Relaxed structures from a DFT study of interstitial B at the threading edge (a-type) dislocation in SiC (P63mc)

They can include metastable forms and reference structures, such as a clean host or a free molecule. Learned potentials proposed many of the starting structures, and made any amorphous part.

The defect in the dipole's cell (1 B, 240 C and 240 Si atoms, net moment 1 μB), relaxed in r2SCAN:
481
Lattice="13.9724 -16.1839 0.0157 16.7774 16.1839 -0.0009 0 0 10.0766" pbc="T T T"
Si 19.752 -5.734 0.012
Si 3.009 -3.274 0.006
Si 8.9 -3.33 0.011
Si 11.847 -3.198 0.011
Si 14.891 -3.143 0.013
Si 18.03 -3.044 0.017
Si 9.938 -0.521 0.01
Si 12.949 -0.443 0.01
Si 16.001 -0.382 0.02
Si 4.051 2.112 0.011
Si 7.648 2.102 0.025
Si 10.848 2.244 0.007
Si 13.933 2.31 0.006
Si 22.547 2.531 0.01
Si 19.837 2.565 0.016
Si 9.009 4.916 0.003
Si 12.13 4.996 0.002
Si 16.815 13.043 0
Si 4.804 -0.774 0.077
Si 7.107 -0.801 0.113
Si 19.149 -0.253 0.08
C 5.956 -3.476 1.85
C 14.846 -13.964 1.899
C 10.425 -11.256 1.888
C 13.496 -11.275 1.897
C 16.63 -11.308 1.908
C 8.998 -8.597 1.882
C 12.036 -8.608 1.893
C 15.116 -8.587 1.901
C 18.235 -8.557 1.908
C 21.333 -8.534 1.91
C 7.484 -6.011 1.876
C 10.501 -5.964 1.888
C 13.527 -5.906 1.898
C 16.616 -5.842 1.902
C 22.908 -5.763 1.902
C 19.763 -5.713 1.914
C 8.902 -3.362 1.886
C 3.023 -3.268 1.887
C 11.845 -3.223 1.9
C 14.877 -3.163 1.906
C 24.631 -3.081 1.904
C 18.009 -3.045 1.917
C 21.417 -2.956 1.889
C 7.284 -0.754 1.94
C 4.672 -0.684 1.926
C 1.839 -0.493 1.874
C 10.019 -0.541 1.888
C 12.947 -0.453 1.894
C 15.934 -0.389 1.902
C 26.561 -0.414 1.892
C 29.603 -0.444 1.895
C 23.503 -0.317 1.878
C 18.824 -0.114 1.899
C 4.11 2.098 1.897
C 7.507 2.062 1.906
C 10.776 2.218 1.897
C 13.885 2.3 1.891
C 25.462 2.3 1.881
C 28.508 2.25 1.891
C 16.871 2.41 1.877
C 22.505 2.484 1.892
C 19.831 2.563 1.892
C 5.82 4.821 1.895
C 8.977 4.89 1.903
C 12.104 4.974 1.895
C 15.158 5.038 1.887
C 24.197 5.026 1.87
C 18.157 5.105 1.873
C 21.185 5.145 1.873
C 22.727 7.648 1.876
C 10.473 7.671 1.893
C 13.565 7.697 1.889
C 16.613 7.714 1.883
C 19.651 7.692 1.878
C 21.201 10.213 1.874
C 18.179 10.328 1.883
C 12.062 10.383 1.887
C 15.142 10.374 1.885
C 16.822 13.03 1.886
C 13.774 13.061 1.887
Si 13.21 -14.859 2.525
Si 11.919 -12.163 2.523
Si 15.02 -12.182 2.523
Si 10.498 -9.495 2.523
Si 13.565 -9.494 2.526
Si 16.672 -9.489 2.527
Si 19.79 -9.503 2.527
Si 9 -6.862 2.523
Si 5.949 -6.821 2.521
Si 12.027 -6.839 2.526
Si 15.092 -6.785 2.528
Si 18.214 -6.703 2.529
Si 21.328 -6.672 2.531
Si 4.449 -4.254 2.515
Si 7.453 -4.296 2.517
Si 10.416 -4.212 2.524
Si 13.404 -4.12 2.529
Si 16.501 -4.034 2.533
Si 26.152 -4.012 2.531
Si 22.986 -3.948 2.534
Si 19.723 -3.828 2.544
Si 5.971 -1.776 2.512
Si 8.716 -1.617 2.524
Si 3.191 -1.507 2.533
Si 11.553 -1.436 2.525
Si 14.523 -1.373 2.528
Si 17.581 -1.259 2.541
Si 24.958 -1.299 2.523
Si 28.025 -1.346 2.527
Si 21.969 -1.238 2.542
Si 5.724 0.968 2.47
Si 9.285 1.182 2.508
Si 2.374 1.255 2.504
Si 12.438 1.323 2.519
Si 15.481 1.395 2.523
Si 26.914 1.358 2.521
Si 23.88 1.454 2.526
Si 18.425 1.581 2.524
Si 4.212 3.916 2.501
Si 7.421 3.898 2.502
Si 10.593 4.021 2.514
Si 13.683 4.089 2.52
Si 25.645 4.067 2.518
Si 16.698 4.164 2.519
Si 22.661 4.234 2.519
Si 19.684 4.293 2.518
Si 8.93 6.726 2.517
Si 12.038 6.776 2.519
Si 15.102 6.808 2.521
Si 18.131 6.839 2.52
Si 24.234 6.761 2.519
Si 21.183 6.851 2.519
Si 19.666 9.413 2.521
Si 10.488 9.489 2.516
Si 13.592 9.48 2.518
Si 16.643 9.467 2.52
Si 15.265 12.144 2.518
Si 18.271 12.076 2.521
Si 17.071 14.805 2.515
B 21.154 2.153 2.589
Si 20.714 -0.026 4.017
C 21.132 1.776 4.149
C 5.952 -1.865 4.329
C 13.263 -14.865 4.424
C 11.943 -12.17 4.419
C 15.038 -12.185 4.423
C 10.506 -9.505 4.415
C 13.573 -9.501 4.422
C 16.679 -9.49 4.429
C 19.792 -9.515 4.436
C 9.001 -6.875 4.406
C 12.025 -6.853 4.417
C 5.945 -6.832 4.401
C 15.088 -6.794 4.428
C 18.217 -6.705 4.436
C 21.329 -6.678 4.438
C 4.443 -4.282 4.388
C 7.453 -4.328 4.392
C 10.41 -4.241 4.407
C 13.379 -4.138 4.423
C 16.478 -4.048 4.436
C 22.997 -3.958 4.446
C 26.178 -4.023 4.432
C 19.736 -3.796 4.447
C 8.742 -1.697 4.403
C 3.234 -1.529 4.407
C 11.506 -1.465 4.419
C 14.458 -1.399 4.422
C 28.084 -1.361 4.422
C 17.471 -1.297 4.429
C 22.05 -1.251 4.43
C 25.035 -1.318 4.416
C 5.661 1.054 4.416
C 9.253 1.179 4.426
C 2.412 1.259 4.416
C 12.375 1.31 4.424
C 26.977 1.346 4.416
C 15.401 1.374 4.424
C 23.978 1.411 4.41
C 18.291 1.587 4.422
C 4.215 3.926 4.412
C 7.41 3.872 4.417
C 10.576 4.01 4.418
C 13.658 4.074 4.419
C 25.663 4.056 4.413
C 16.669 4.162 4.416
C 22.672 4.218 4.397
C 19.66 4.295 4.395
C 8.922 6.713 4.42
C 12.032 6.765 4.419
C 15.095 6.802 4.415
C 18.121 6.836 4.404
C 21.181 6.839 4.397
C 24.238 6.755 4.405
C 19.664 9.401 4.399
C 10.491 9.479 4.421
C 13.6 9.473 4.415
C 16.649 9.462 4.407
C 15.292 12.133 4.409
C 18.289 12.065 4.4
C 17.125 14.788 4.41
Si 14.88 -13.97 5.046
Si 10.441 -11.265 5.043
Si 13.511 -11.283 5.043
Si 16.637 -11.313 5.041
Si 9 -8.606 5.043
Si 12.039 -8.617 5.044
Si 15.117 -8.594 5.045
Si 18.237 -8.567 5.047
Si 21.332 -8.546 5.049
Si 7.479 -6.031 5.042
Si 10.495 -5.982 5.045
Si 13.515 -5.917 5.046
Si 16.604 -5.85 5.05
Si 19.762 -5.722 5.048
Si 5.952 -3.522 5.047
Si 8.891 -3.42 5.05
Si 3.049 -3.284 5.035
Si 11.813 -3.241 5.045
Si 14.835 -3.174 5.047
Si 24.671 -3.087 5.047
Si 4.788 -0.702 5.002
Si 26.633 -0.425 5.044
Si 23.605 -0.347 5.048
Si 7.496 2.018 5.04
Si 4.11 2.112 5.022
Si 10.745 2.21 5.042
Si 28.553 2.241 5.044
Si 13.834 2.282 5.047
Si 25.524 2.287 5.044
Si 22.602 2.466 4.995
Si 19.71 2.569 5.005
Si 5.819 4.808 5.032
Si 8.967 4.867 5.03
Si 12.091 4.962 5.038
Si 15.14 5.03 5.043
Si 24.202 5.02 5.042
Si 18.142 5.104 5.045
Si 21.18 5.119 5.032
Si 22.721 7.635 5.039
Si 10.473 7.658 5.035
Si 13.566 7.689 5.039
Si 16.612 7.71 5.039
Si 19.651 7.68 5.038
Si 21.198 10.198 5.04
Si 18.189 10.319 5.036
Si 12.077 10.374 5.037
Si 15.157 10.367 5.037
Si 16.857 13.02 5.036
Si 13.813 13.054 5.033
Si 22.918 -5.773 5.053
Si 17.963 -3.045 5.057
Si 21.465 -2.95 5.075
Si 7.26 -1.019 5.099
Si 9.948 -0.56 5.067
Si 1.918 -0.503 5.057
Si 12.876 -0.471 5.053
Si 29.67 -0.454 5.052
Si 15.85 -0.405 5.053
Si 18.713 -0.123 5.062
Si 16.789 2.405 5.063
C 14.868 -13.966 6.941
C 10.438 -11.25 6.929
C 13.504 -11.271 6.934
C 16.628 -11.305 6.936
C 9.004 -8.583 6.923
C 12.038 -8.598 6.931
C 15.115 -8.586 6.938
C 18.235 -8.571 6.946
C 21.333 -8.543 6.947
C 7.484 -6 6.916
C 10.493 -5.948 6.926
C 13.518 -5.899 6.936
C 16.611 -5.847 6.947
C 19.752 -5.733 6.947
C 5.952 -3.499 6.908
C 3.041 -3.282 6.904
C 8.867 -3.35 6.916
C 11.809 -3.219 6.929
C 14.852 -3.164 6.938
C 24.612 -3.066 6.944
C 5.129 -0.784 6.876
C 6.766 -0.807 6.891
C 2.04 -0.508 6.939
C 9.794 -0.546 6.944
C 12.851 -0.463 6.939
C 29.688 -0.45 6.94
C 15.878 -0.407 6.94
C 26.616 -0.42 6.934
C 18.874 -0.304 6.929
C 23.576 -0.337 6.921
C 4.109 2.116 6.926
C 7.581 2.093 6.938
C 10.789 2.232 6.938
C 28.542 2.248 6.934
C 13.869 2.296 6.939
C 25.517 2.3 6.929
C 16.858 2.363 6.946
C 22.615 2.527 6.865
C 19.754 2.563 6.875
C 5.83 4.801 6.933
C 8.992 4.904 6.926
C 12.108 4.985 6.93
C 15.162 5.032 6.931
C 24.204 5.046 6.92
C 18.16 5.109 6.922
C 21.183 5.169 6.898
C 10.471 7.682 6.931
C 13.569 7.703 6.929
C 16.616 7.721 6.922
C 19.648 7.706 6.913
C 22.725 7.667 6.914
C 21.197 10.221 6.913
C 18.184 10.335 6.916
C 12.06 10.395 6.93
C 15.15 10.382 6.924
C 16.852 13.031 6.919
C 13.788 13.064 6.922
C 22.886 -5.736 6.953
C 17.991 -3.068 6.952
C 21.322 -2.866 6.965
Si 4.578 -2.493 7.546
Si 22.326 0.834 7.535
Si 21.193 3.471 7.54
Si 16.523 -13.108 7.569
Si 13.357 -13.048 7.566
Si 11.989 -10.37 7.564
Si 15.082 -10.388 7.565
Si 18.228 -10.427 7.568
Si 8.962 -10.319 7.563
Si 7.489 -7.715 7.562
Si 10.52 -7.705 7.564
Si 13.565 -7.69 7.566
Si 16.66 -7.667 7.567
Si 19.777 -7.605 7.568
Si 22.879 -7.588 7.572
Si 5.957 -5.183 7.564
Si 8.961 -5.096 7.568
Si 11.964 -5.004 7.565
Si 15.019 -4.963 7.567
Si 18.13 -4.881 7.568
Si 24.496 -4.866 7.567
Si 21.315 -4.772 7.571
Si 7.339 -2.545 7.571
Si 10.241 -2.328 7.566
Si 13.247 -2.253 7.566
Si 16.315 -2.191 7.571
Si 26.267 -2.192 7.565
Si 19.487 -2.051 7.57
Si 23.089 -2.082 7.569
Si 3.758 0.342 7.567
Si 8.082 0.339 7.588
Si 0.566 0.447 7.559
Si 11.222 0.454 7.573
Si 14.276 0.516 7.574
Si 25.175 0.538 7.568
Si 28.22 0.48 7.568
Si 17.273 0.59 7.591
Si 20.093 0.876 7.551
Si 5.839 2.93 7.57
Si 9.122 3.095 7.56
Si 12.275 3.194 7.564
Si 27.071 3.171 7.565
Si 15.317 3.256 7.574
Si 24.115 3.31 7.551
Si 18.261 3.373 7.56
Si 7.388 5.778 7.555
Si 10.521 5.862 7.557
Si 13.614 5.917 7.561
Si 16.643 5.969 7.562
Si 19.66 5.99 7.559
Si 22.715 5.954 7.559
Si 21.19 8.508 7.559
Si 12.024 8.596 7.557
Si 15.101 8.61 7.558
Si 18.144 8.591 7.557
Si 19.729 11.158 7.556
Si 13.64 11.285 7.554
Si 16.707 11.262 7.555
Si 18.426 13.902 7.555
Si 15.388 13.96 7.553
C 8.951 -10.312 9.444
C 7.493 -7.697 9.441
C 5.961 -5.152 9.435
C 4.521 -2.479 9.429
C 7.397 -2.502 9.437
C 3.568 0.371 9.435
C 8.279 0.379 9.444
C 20.406 0.884 9.441
C 22.043 0.85 9.429
C 24.082 3.314 9.431
C 18.31 3.378 9.436
C 21.201 3.527 9.403
C 16.657 5.975 9.446
C 19.664 6.011 9.436
C 22.72 5.974 9.434
C 21.195 8.522 9.44
C 18.14 8.6 9.444
C 19.715 11.165 9.445
C 16.69 11.273 9.449
C 18.375 13.914 9.446
C 15.338 13.969 9.448
C 14.44 -15.723 9.458
C 16.493 -13.098 9.472
C 13.319 -13.038 9.461
C 11.975 -10.361 9.457
C 15.071 -10.38 9.467
C 18.228 -10.426 9.474
C 10.522 -7.695 9.452
C 13.567 -7.679 9.462
C 16.664 -7.66 9.469
C 19.776 -7.594 9.476
C 22.879 -7.583 9.474
C 8.979 -5.077 9.45
C 11.981 -4.986 9.46
C 15.038 -4.948 9.466
C 18.146 -4.869 9.473
C 24.481 -4.859 9.468
C 21.317 -4.776 9.474
C 10.293 -2.302 9.456
C 13.302 -2.236 9.463
C 16.376 -2.179 9.473
C 26.217 -2.186 9.465
C 19.572 -2.057 9.498
C 23.036 -2.086 9.471
C 11.333 0.479 9.453
C 14.375 0.534 9.461
C 25.046 0.549 9.456
C 28.135 0.49 9.458
C 17.426 0.611 9.469
C 5.842 2.891 9.468
C 9.156 3.112 9.468
C 12.318 3.211 9.461
C 27.031 3.182 9.452
C 15.363 3.274 9.455
C 7.389 5.781 9.462
C 10.532 5.874 9.461
C 13.628 5.929 9.455
C 12.022 8.604 9.455
C 15.098 8.618 9.45
C 13.621 11.293 9.451
Si 14.817 -13.96 10.085
Si 13.483 -11.264 10.084
Si 16.612 -11.3 10.087
Si 10.417 -11.241 10.081
Si 8.996 -8.575 10.08
Si 12.033 -8.59 10.083
Si 15.111 -8.578 10.084
Si 18.233 -8.566 10.086
Si 21.333 -8.537 10.088
Si 7.485 -5.977 10.081
Si 10.502 -5.939 10.083
Si 13.53 -5.885 10.084
Si 16.621 -5.833 10.084
Si 22.888 -5.739 10.08
Si 5.953 -3.435 10.065
Si 24.585 -3.054 10.083
Si 21.327 -2.914 10.067
Si 1.908 -0.496 10.068
Si 26.516 -0.405 10.083
Si 29.604 -0.44 10.086
Si 23.365 -0.289 10.08
Si 25.456 2.312 10.077
Si 28.49 2.256 10.082
Si 16.934 2.38 10.079
Si 5.83 4.8 10.072
Si 15.186 5.044 10.079
Si 24.185 5.047 10.07
Si 18.187 5.112 10.073
Si 21.187 5.19 10.078
Si 10.479 7.689 10.074
Si 13.573 7.712 10.076
Si 16.621 7.725 10.077
Si 19.652 7.721 10.079
Si 22.729 7.68 10.078
Si 21.202 10.242 10.078
Si 18.174 10.34 10.078
Si 12.052 10.403 10.071
Si 15.139 10.39 10.075
Si 13.754 13.076 10.073

The host after the guest has left (240 C and 240 Si atoms), relaxed in r2SCAN:
480
Lattice="13.9724 -16.1839 0.0157 16.7774 16.1839 -0.0009 0 0 10.0766" pbc="T T T"
Si 3.004 -3.262 0.003
Si 8.904 -3.323 0.009
Si 11.854 -3.198 0.01
Si 14.901 -3.148 0.011
Si 18.039 -3.055 0.012
Si 9.953 -0.521 0.008
Si 12.974 -0.448 0.012
Si 16.039 -0.39 0.034
Si 4.039 2.11 0.008
Si 7.663 2.098 0.024
Si 10.88 2.238 0.009
Si 13.981 2.299 0.019
Si 16.999 2.366 0.043
Si 9.025 4.906 0.002
Si 12.156 4.986 0.007
Si 15.217 5.034 0.014
Si 18.21 5.121 0.015
Si 16.63 7.729 0.004
Si 4.802 -0.767 0.073
Si 7.111 -0.795 0.111
Si 19.213 -0.27 0.097
C 5.956 -3.464 1.848
C 22.124 2.548 1.848
C 14.808 -13.965 1.894
C 10.385 -11.261 1.885
C 13.469 -11.28 1.894
C 16.616 -11.316 1.905
C 8.983 -8.594 1.88
C 12.023 -8.61 1.891
C 15.108 -8.594 1.898
C 18.232 -8.573 1.903
C 21.338 -8.551 1.905
C 7.487 -5.992 1.874
C 10.499 -5.96 1.886
C 13.527 -5.906 1.896
C 16.617 -5.849 1.899
C 22.903 -5.776 1.892
C 19.761 -5.74 1.905
C 8.908 -3.351 1.885
C 3.016 -3.254 1.885
C 11.855 -3.221 1.898
C 14.892 -3.163 1.905
C 18.026 -3.058 1.912
C 24.6 -3.074 1.891
C 21.384 -2.994 1.863
C 4.669 -0.678 1.923
C 7.289 -0.749 1.938
C 1.822 -0.487 1.87
C 10.039 -0.539 1.887
C 12.99 -0.457 1.897
C 16.025 -0.397 1.917
C 26.489 -0.409 1.88
C 29.565 -0.439 1.888
C 23.346 -0.317 1.865
C 4.095 2.099 1.892
C 7.525 2.064 1.903
C 10.824 2.215 1.9
C 28.433 2.248 1.887
C 13.979 2.289 1.904
C 25.296 2.299 1.883
C 17.08 2.376 1.915
C 20.238 2.587 1.863
C 5.822 4.81 1.892
C 8.996 4.881 1.903
C 12.139 4.964 1.899
C 15.212 5.018 1.898
C 24.147 5.027 1.872
C 18.218 5.092 1.888
C 21.186 5.23 1.865
C 10.484 7.66 1.891
C 13.582 7.689 1.891
C 16.63 7.711 1.888
C 19.648 7.725 1.878
C 22.727 7.683 1.873
C 21.198 10.233 1.873
C 18.172 10.346 1.881
C 12.058 10.383 1.882
C 15.14 10.377 1.883
C 16.808 13.041 1.882
C 13.754 13.067 1.878
C 19.113 -0.216 1.963
Si 13.155 -14.855 2.52
Si 11.88 -12.165 2.519
Si 14.996 -12.184 2.519
Si 10.478 -9.497 2.521
Si 13.55 -9.498 2.523
Si 16.662 -9.498 2.523
Si 19.79 -9.516 2.522
Si 8.994 -6.856 2.521
Si 5.95 -6.795 2.52
Si 12.022 -6.839 2.523
Si 15.089 -6.79 2.524
Si 18.21 -6.722 2.523
Si 21.327 -6.693 2.524
Si 7.456 -4.281 2.515
Si 4.446 -4.236 2.514
Si 10.42 -4.206 2.522
Si 13.412 -4.117 2.527
Si 16.509 -4.037 2.529
Si 22.978 -3.965 2.521
Si 26.136 -4.006 2.521
Si 19.71 -3.869 2.529
Si 5.972 -1.767 2.509
Si 8.726 -1.607 2.522
Si 3.181 -1.495 2.53
Si 11.579 -1.432 2.525
Si 14.579 -1.368 2.533
Si 17.694 -1.253 2.548
Si 21.836 -1.285 2.497
Si 24.878 -1.284 2.511
Si 27.978 -1.336 2.518
Si 5.719 0.969 2.468
Si 9.322 1.185 2.509
Si 2.347 1.26 2.5
Si 12.508 1.32 2.525
Si 15.623 1.387 2.541
Si 26.798 1.364 2.516
Si 23.587 1.474 2.52
Si 4.204 3.912 2.498
Si 7.432 3.893 2.5
Si 10.623 4.014 2.515
Si 13.733 4.078 2.527
Si 16.776 4.14 2.534
Si 25.585 4.067 2.513
Si 22.582 4.244 2.51
Si 19.775 4.28 2.52
Si 8.94 6.714 2.514
Si 12.056 6.766 2.52
Si 15.127 6.797 2.525
Si 18.156 6.836 2.526
Si 24.212 6.768 2.518
Si 21.182 6.905 2.521
Si 19.661 9.438 2.52
Si 10.49 9.478 2.51
Si 13.595 9.478 2.515
Si 16.646 9.47 2.52
Si 18.261 12.092 2.518
Si 15.253 12.152 2.512
Si 17.046 14.815 2.509
Si 18.781 1.53 2.556
C 5.953 -1.855 4.326
C 22.005 -1.301 4.339
C 13.233 -14.862 4.417
C 11.921 -12.17 4.414
C 15.022 -12.186 4.419
C 10.494 -9.503 4.412
C 13.563 -9.503 4.419
C 16.671 -9.498 4.425
C 19.792 -9.526 4.431
C 8.998 -6.867 4.404
C 12.022 -6.852 4.415
C 5.943 -6.815 4.4
C 15.085 -6.799 4.424
C 18.214 -6.722 4.43
C 21.328 -6.696 4.431
C 4.44 -4.267 4.386
C 7.454 -4.316 4.39
C 10.413 -4.234 4.405
C 13.385 -4.138 4.421
C 16.483 -4.058 4.432
C 22.986 -3.976 4.433
C 26.163 -4.023 4.422
C 19.729 -3.83 4.433
C 8.748 -1.688 4.402
C 3.227 -1.518 4.404
C 11.521 -1.462 4.419
C 14.479 -1.401 4.427
C 28.054 -1.356 4.412
C 17.492 -1.312 4.432
C 24.993 -1.318 4.397
Si 20.755 -0.007 4.424
C 5.652 1.058 4.412
C 9.278 1.182 4.425
C 2.393 1.264 4.411
C 12.412 1.308 4.427
C 26.938 1.347 4.405
C 15.45 1.367 4.434
C 23.934 1.425 4.379
C 18.352 1.573 4.429
C 4.209 3.924 4.408
C 7.419 3.868 4.415
C 10.596 4.005 4.42
C 13.686 4.068 4.426
C 25.642 4.062 4.406
C 16.698 4.154 4.428
C 22.66 4.225 4.389
C 19.684 4.275 4.401
C 8.93 6.703 4.417
C 12.044 6.758 4.419
C 15.108 6.797 4.419
C 18.133 6.835 4.41
C 24.228 6.766 4.404
C 21.179 6.86 4.395
C 19.661 9.416 4.398
C 10.492 9.468 4.415
C 13.6 9.471 4.413
C 16.65 9.465 4.407
C 15.28 12.139 4.404
C 18.282 12.077 4.398
C 17.107 14.796 4.405
C 21.153 1.641 4.551
Si 14.857 -13.969 5.04
Si 10.421 -11.263 5.039
Si 13.494 -11.285 5.039
Si 16.627 -11.318 5.036
Si 8.992 -8.598 5.04
Si 12.03 -8.617 5.041
Si 15.109 -8.6 5.041
Si 18.233 -8.581 5.042
Si 21.335 -8.562 5.044
Si 7.479 -6.019 5.041
Si 10.493 -5.977 5.042
Si 13.514 -5.919 5.044
Si 16.603 -5.861 5.046
Si 22.916 -5.791 5.044
Si 19.758 -5.748 5.04
Si 5.951 -3.512 5.045
Si 8.894 -3.412 5.048
Si 3.043 -3.272 5.032
Si 11.819 -3.239 5.044
Si 14.844 -3.179 5.047
Si 24.654 -3.092 5.037
Si 4.785 -0.695 5
Si 26.6 -0.422 5.032
Si 29.646 -0.449 5.045
Si 23.574 -0.328 5.011
Si 7.51 2.019 5.039
Si 4.1 2.113 5.018
Si 10.773 2.207 5.043
Si 28.522 2.241 5.035
Si 25.487 2.292 5.023
Si 22.604 2.492 5.041
Si 5.82 4.8 5.028
Si 8.981 4.859 5.028
Si 12.113 4.954 5.041
Si 24.186 5.03 5.037
Si 21.182 5.135 5.027
Si 10.481 7.647 5.032
Si 13.576 7.684 5.039
Si 16.622 7.71 5.042
Si 19.653 7.695 5.04
Si 22.717 7.652 5.039
Si 21.196 10.213 5.039
Si 18.186 10.331 5.036
Si 12.074 10.371 5.03
Si 15.155 10.369 5.034
Si 16.846 13.028 5.031
Si 13.799 13.056 5.025
Si 17.967 -3.06 5.056
Si 21.435 -3.001 5.051
Si 7.262 -1.013 5.098
Si 9.96 -0.558 5.066
Si 1.905 -0.497 5.052
Si 12.896 -0.474 5.055
Si 15.871 -0.412 5.061
Si 18.681 -0.133 5.127
Si 13.874 2.276 5.052
Si 16.841 2.396 5.065
Si 19.734 2.563 5.082
Si 15.166 5.023 5.051
Si 18.168 5.099 5.05
C 14.847 -13.966 6.935
C 13.488 -11.274 6.93
C 16.619 -11.311 6.933
C 10.422 -11.25 6.927
C 8.999 -8.573 6.92
C 12.031 -8.599 6.929
C 15.109 -8.592 6.935
C 18.232 -8.583 6.941
C 21.336 -8.557 6.943
C 7.485 -5.987 6.914
C 10.492 -5.943 6.924
C 13.518 -5.901 6.934
C 16.612 -5.856 6.943
C 19.75 -5.75 6.939
C 22.885 -5.749 6.942
C 5.952 -3.49 6.906
C 3.037 -3.27 6.902
C 8.87 -3.342 6.914
C 11.815 -3.218 6.928
C 14.859 -3.169 6.938
C 17.996 -3.079 6.949
C 24.597 -3.069 6.931
C 21.314 -2.874 6.939
C 5.127 -0.777 6.874
C 6.768 -0.801 6.889
C 2.026 -0.503 6.934
C 9.806 -0.544 6.944
C 12.867 -0.466 6.942
C 26.585 -0.421 6.922
C 29.666 -0.449 6.933
C 23.533 -0.338 6.882
C 4.099 2.115 6.922
C 7.593 2.091 6.937
C 10.812 2.228 6.94
C 28.516 2.246 6.927
C 13.897 2.289 6.947
C 25.49 2.302 6.917
C 19.738 2.596 6.932
C 22.627 2.563 6.893
C 5.83 4.792 6.93
C 9.005 4.896 6.925
C 12.126 4.978 6.934
C 15.181 5.026 6.941
C 18.169 5.117 6.931
C 24.198 5.061 6.917
C 21.183 5.198 6.887
C 10.479 7.673 6.928
C 13.576 7.699 6.93
C 16.62 7.727 6.925
C 19.648 7.724 6.913
C 22.724 7.687 6.912
C 21.195 10.236 6.911
C 18.181 10.347 6.915
C 12.057 10.391 6.924
C 15.147 10.385 6.922
C 16.842 13.038 6.914
C 13.775 13.066 6.915
C 15.897 -0.412 6.952
C 18.856 -0.303 6.981
C 16.884 2.357 6.962
Si 4.576 -2.485 7.544
Si 23.069 -2.085 7.546
Si 25.142 0.54 7.549
Si 22.305 0.859 7.507
Si 21.193 3.504 7.53
Si 13.635 11.285 7.549
Si 15.374 13.963 7.546
Si 13.334 -13.051 7.562
Si 16.508 -13.112 7.565
Si 11.974 -10.371 7.562
Si 15.07 -10.395 7.562
Si 18.224 -10.438 7.564
Si 8.952 -10.308 7.562
Si 7.488 -7.701 7.561
Si 10.515 -7.7 7.562
Si 13.559 -7.693 7.563
Si 16.656 -7.678 7.564
Si 19.776 -7.622 7.562
Si 5.956 -5.172 7.562
Si 8.962 -5.087 7.566
Si 11.966 -5.003 7.563
Si 15.021 -4.968 7.565
Si 18.131 -4.893 7.563
Si 24.491 -4.872 7.557
Si 21.311 -4.791 7.555
Si 7.34 -2.538 7.569
Si 10.247 -2.325 7.565
Si 13.256 -2.256 7.566
Si 16.323 -2.197 7.573
Si 26.25 -2.193 7.554
Si 19.481 -2.054 7.571
Si 3.749 0.344 7.563
Si 8.091 0.339 7.587
Si 0.548 0.448 7.553
Si 11.239 0.45 7.574
Si 14.296 0.508 7.58
Si 28.193 0.479 7.559
Si 17.285 0.588 7.631
Si 20.085 0.897 7.558
Si 5.839 2.924 7.568
Si 9.14 3.088 7.56
Si 12.302 3.186 7.569
Si 15.347 3.247 7.588
Si 27.044 3.169 7.56
Si 24.11 3.333 7.566
Si 18.265 3.39 7.598
Si 7.394 5.764 7.552
Si 10.535 5.852 7.557
Si 13.632 5.911 7.566
Si 16.656 5.974 7.57
Si 19.663 6.008 7.559
Si 22.712 5.973 7.555
Si 21.189 8.525 7.558
Si 8.911 8.581 7.55
Si 12.03 8.59 7.554
Si 15.105 8.613 7.559
Si 18.144 8.603 7.558
Si 19.726 11.17 7.555
Si 16.702 11.27 7.553
Si 18.418 13.908 7.551
C 8.936 -10.304 9.443
C 7.492 -7.681 9.439
C 5.961 -5.139 9.433
C 8.981 -5.067 9.448
C 4.519 -2.47 9.426
C 7.399 -2.495 9.435
C 23.014 -2.091 9.449
C 3.557 0.371 9.431
C 8.291 0.378 9.442
C 25.007 0.544 9.442
C 20.418 0.892 9.432
C 22.04 0.871 9.401
C 24.06 3.334 9.443
C 21.201 3.575 9.359
C 19.665 6.035 9.435
C 22.719 6.001 9.428
C 21.194 8.541 9.439
C 18.139 8.615 9.444
C 19.711 11.178 9.443
C 13.616 11.293 9.445
C 16.684 11.281 9.446
C 18.367 13.92 9.442
C 15.324 13.971 9.441
C 14.419 -15.725 9.453
C 16.475 -13.104 9.469
C 13.289 -13.043 9.459
C 11.956 -10.364 9.455
C 15.057 -10.388 9.464
C 18.224 -10.44 9.471
C 10.516 -7.691 9.45
C 13.561 -7.683 9.46
C 16.661 -7.671 9.466
C 19.776 -7.613 9.47
C 11.983 -4.986 9.458
C 15.041 -4.954 9.464
C 18.149 -4.882 9.468
C 24.476 -4.865 9.459
C 21.314 -4.797 9.457
C 10.301 -2.301 9.454
C 13.314 -2.241 9.463
C 16.391 -2.187 9.474
C 26.198 -2.189 9.454
C 19.586 -2.076 9.489
C 11.355 0.473 9.455
C 14.406 0.523 9.469
C 28.105 0.486 9.45
C 17.465 0.601 9.506
C 5.843 2.884 9.465
C 9.177 3.104 9.468
C 12.354 3.201 9.468
C 26.992 3.177 9.451
C 15.412 3.261 9.476
C 18.338 3.388 9.471
C 7.396 5.767 9.46
C 10.55 5.862 9.461
C 13.652 5.92 9.461
C 16.677 5.978 9.455
C 8.912 8.586 9.453
C 12.029 8.598 9.453
C 15.105 8.62 9.451
Si 21.315 -2.941 10.039
Si 14.79 -13.962 10.081
Si 13.462 -11.269 10.081
Si 16.6 -11.308 10.084
Si 10.392 -11.242 10.079
Si 8.988 -8.567 10.079
Si 12.023 -8.592 10.08
Si 15.103 -8.585 10.081
Si 18.229 -8.581 10.081
Si 21.337 -8.553 10.083
Si 7.485 -5.963 10.08
Si 10.5 -5.935 10.081
Si 13.529 -5.888 10.082
Si 16.621 -5.843 10.081
Si 19.75 -5.756 10.079
Si 22.888 -5.755 10.069
Si 5.952 -3.425 10.063
Si 24.567 -3.055 10.066
Si 1.894 -0.492 10.063
Si 26.479 -0.405 10.067
Si 29.578 -0.438 10.078
Si 23.32 -0.285 10.053
Si 25.404 2.311 10.082
Si 28.45 2.253 10.078
Si 19.891 2.582 10.078
Si 22.504 2.561 10.059
Si 5.831 4.788 10.068
Si 24.167 5.064 10.077
Si 21.188 5.222 10.072
Si 10.489 7.677 10.071
Si 13.586 7.706 10.077
Si 19.652 7.742 10.079
Si 22.727 7.703 10.077
Si 21.2 10.258 10.077
Si 12.05 10.399 10.065
Si 15.138 10.392 10.072
Si 18.17 10.353 10.076
Si 13.74 13.078 10.063
Si 16.805 13.051 10.072
